Computed values

Nb2W2MoC5 (P3m1, #156), neutral W-on-Mo antisite defect (WMo), 40-atom cell, from the pure elements
functional: r2SCAN
ΔEf: 0.0 eV

Ti4Ga5Sn (P4/m), Ge substituting for Ga (next to 5 Ga, 1 Sn and 6 Ti), 1 in 15
functional: r2SCAN
substitutional energy: 0.2 eV

PdAg5Sn2(11-20) surface (P3m1, #156), 6.1 Å film
functional: r2SCAN
density of states within about 0.2 eV of the Fermi energy: 0.294 states/eV per atom

wurtzite-stannite copper zinc silicon selenide, In atom occupying a Zn lattice site (InZn), 1 in 4
functional: r2SCAN+D3(BJ)-ATM
substitutional energy: 1.4 eV

CaMgAl4 (F-43m), Sr substituting for Ca, 1 in 8
functional: vdW-DF-cx
remark: doubtful: it includes the strain energy of another functional's geometry
substitutional energy: 0.2 eV

CeIrSb (Pnma, #62), neutral vacant Ce site (VCe), 24-atom cell, from the pure elements
functional: MS1
ΔEf: 3.7 eV

Ru2CoNiGe4(010) surface (Cm, #8), 3.7 Å film
functional: PBEsol
WF: 4.8 eV

Cd5ZnO6(010) surface (C2/m, #12), 4.9 Å film
functional: PBEsol+D3
remark: doubtful
WF: 4.6 eV

Ti6VRh5 (Cmmm)
functional: MACE-MPA-0 (machine-learned potential)
V/N: 15 Å3/atom

Sr4Mg3Al (P4/mmm, #123), neutral vacant Mg site (VMg) (14-fold site), 32-atom cell, from the pure elements
functional: PBEsol
ΔEf: 0.7 eV

K5HBr4 (I4/mmm)
functional: r2SCAN
calculated largest eigenvalue gap in the neighborhood of the Fermi level: 3.702 eV
calculated energy separation between the highest filled and lowest empty states: 3.702 eV

Zr2NbAu (P4/mmm, #123), neutral Au-on-Nb antisite defect (AuNb), 32-atom cell
functional: LDA
density of states within about 0.4 eV of the Fermi energy: 1.058 states/eV per atom

LiLaO2 (P4/nmm)
functional: HSE06
V/N: 14 Å3/atom

Au3Ag12In (P4/mmm, #123), neutral vacant Ag site (VAg) (site 1 of 5), 32-atom cell, from the pure elements
functional: SevenNet-0 (machine-learned potential)
ΔEf: 0.6 eV

AuAg8(110) surface (I4/mmm, #139), 6.1 Å film
functional: LDA
remark: doubtful: the k-mesh, or the interpolation on it, may be too coarse
density of states within about 0.2 eV of the Fermi energy: 0.334 states/eV per atom

MnFe2Si (Fm-3m)
functional: HSE12s
density of states within about 0.4 eV of the Fermi energy: 0.590 states/eV per atom
spin polarization around the Fermi energy: -62.55 %
maximum site-projected spin moment: 3.307 Bohr magnetons

Co6Cu (C2/m, #12)
functional: MEAM (force field)
remark: without LO-TO splitting
highest-frequency Γ mode without LO–TO splitting: 278 1/cm

YFe2GeP (I4mm, #107), neutral Ge-on-P antisite defect (GeP), 25-atom cell, from the pure elements
functional: LAK
remark: doubtful: it includes the strain energy of another functional's geometry
ΔEf: 1.8 eV

InSiO3(11-20) surface (P-31m, #162), 9.5 Å film
functional: r2SCAN
E_vac − E_CBM: 4.5 eV

IrPTe (Pca21)
functional: HSE06
calculated energy gap: 1.4 eV

TiMoSi2C4 (P3m1), neutral Si vacancy (site 2 of 2), 32-atom cell, from the pure elements
functional: LDA
remark: doubtful: it includes the strain energy of another functional's geometry
ΔEf: 4.4 eV

FeRhNi2 (P4/mmm), neutral Rh-on-Fe antisite, 32-atom cell, from the pure elements
functional: PET-OMat-S (machine-learned potential)
ΔEf: 0.7 eV

NbWS2Te2 (Cm), sheet, 1 layer
functional: r2SCAN+D3(BJ)
density of states within about 0.2 eV of the Fermi energy: 0.601 states/eV per atom

BaCoTaO5(110) surface (C2/c, #15), 10.6 Å film
functional: PBEsol
surface formation energy: 0.6 J m-2